According to DFT-PBEsol, As<sub>2</sub>BaMnO<sub>2</sub>PbZn<sub>2</sub> (I4mm) has a magnetization M of 0.49 μB per atom.
At the DFT-PBEsol level, ordered Al<sub>0.625</sub>Ga<sub>0.375</sub>N (C222) (uniaxial strain ∥ [100]: -1.5%) shows a total energy per atom referenced to zero strain of 3.116 meV per atom and a longitudinal stress in uniaxial tension (+) or compression (−) of -7.609 GPa.
At the hybrid DFT (HSE06) level, TaW2N3 (R32) shows a bulk modulus K of 403 GPa.
At the PET-OMat-S (machine-learned potential) level, KReBr6 (R-3) (-1% biaxial strain in the (0001) plane) shows a volume per atom of 35.5 Å³/atom.
At the PET-OMat-S (machine-learned potential) level, intermetallic FeNi<sub>6</sub>Cu (P4/mmm) shows a lowest zone-centre optic mode frequency (negative when imaginary) of 150.5 cm⁻¹.
According to rVV10, SnReSe<sub>4</sub> (tin rhenium selenide) (C2/m) has an E<sub>f</sub> of -0.15 eV/atom.
At the HISS level, intermetallic Ta<sub>3</sub>VNi<sub>2</sub> (Fmm2) shows a density of states within about 0.2 eV of the Fermi energy of 0.721 states/eV per atom.
According to HSE06+D3, C<sub>8</sub>H<sub>26</sub>Al<sub>2</sub>N<sub>4</sub> (P-1) (under an applied pressure of 3 GPa) has a calculated band gap of 5.13 eV.
At the AM05 level, Hf<sub>4</sub>GaSe<sub>8</sub> (hafnium gallium selenide) (F-43m) (fixed Hf<sub>4</sub>GaS<sub>8</sub> cell) shows a density of states within about 0.4 eV of the Fermi energy of 0.367 states/eV per atom.
According to DFT (r2SCAN), PdFe5B2 (Immm) has a magnetization M of 1.49 μB per atom.
According to PBEsol+DMFT, intermetallic Mg<sub>2</sub>RhAl<sub>3</sub> (R-3m) has a maximum dynamically screened moment of a d shell in the paramagnetic state of 0.027 Bohr magnetons, a largest unscreened (instantaneous) d-shell local moment of 1.049 Bohr magnetons and a quasi-particle mass in units of the bare band mass of 1.021.
According to r2SCAN+SOC, intermetallic Hf<sub>2</sub>Sn (I4/mmm) ((001)-plane biaxial strain: +3%) has an average band velocity magnitude at E<sub>F</sub> of 3.390 10⁵ m/s, a total energy per atom referenced to zero strain of 25.51 meV per atom and a mean in-plane stress (negative in compression) of 6.096 GPa.
At the DFT-PBEsol level, CNTi<sub>2</sub> (C2/m) shows a calculated band gap of 0.00 eV.
At the DFT (r2SCAN) level, YCr<sub>2</sub>Si<sub>2</sub> (yttrium chromium silicide) (I4/mmm) shows a magnetization M of 0.00 μB per atom.
At the DFT (r2SCAN) level, Ag<sub>2</sub>GeSTe<sub>2</sub> (Cmc2<sub>1</sub>) shows a median optical transition energy of 2.897 eV.
According to DFT (r2SCAN), As<sub>2</sub>CuLaNaNi (P-6m2) ((0001)-plane biaxial strain: -1.6%) has a lattice parameter along the a axis of 4.030 Å, a lattice constant c of 17.01 Å, a crystallographic density D<sub>x</sub> of 6.024 g/cm³, an average nearest-neighbor distance of 2.575 Å, a minimum first-shell distance around La of 3.036 Å and a longest La bond length in the first coordination shell of 3.261 Å.